DFT results

1. NiTaO₄ (space group I4₁md, no. 109), (110) facet, 4.6 Å thick film: PBEsol surface energy 1.0 J/m^2
2. Y2SnC (space group P63/mmc), (10-10) surface, 9.3 Å film: r²SCAN surface energy 1.4 J/m^2
3. W₆Ag (space group C2/m, no. 12), (100) facet, 9.4 Å thick film: PBEsol surface energy 3.5 J/m^2
4. CoGeTe (space group Pbca, no. 61), (001) facet, 11.0 Å thick film: r²SCAN surface energy 0.8 J/m^2
5. La₂Co₂Ge₂N (space group C2/m, no. 12), (010) facet, 3.9 Å thick film: HSE06 (remark: doubtful: it includes the strain energy of another functional's geometry) surface energy 1.3 J/m^2
6. V₂CSn MAX phase, (112̄0) facet, 6.2 Å thick film: r2SCAN+D3(BJ)-ATM+SOC (remark: doubtful: it includes the strain energy of another functional's geometry) surface energy 2.3 J/m^2
7. Ta₄CS₅ (space group C2/m, no. 12), (100) facet, 21.9 Å thick film: PBEsol surface energy 0.4 J/m^2
8. Y₃Cu (space group P4/mmm, no. 123), (110) facet, 12.2 Å thick film: r²SCAN surface energy 1.0 J/m^2